Calculated properties

## Si(100)-p(2×2) (clean, buckled dimers), band of the rock of CH3 bonded to Si (mixed with the antisymmetric Si-C stretch of CH3 bonded to Si; the 3rd highest in wavenumber of 3 such; 3 modes per cell) at the reacting site after the step SiMe3Cl → SiMe3* + Cl*, 1.2 nm² cell
r2SCAN+rVV10 results
remark: not checked against measurements; this method's intensities are noisy on Si and Ge, and weak ones by twofold or more; the product may have lower forms
infrared intensity (per cell, field normal to the surface): 0.7 km/mol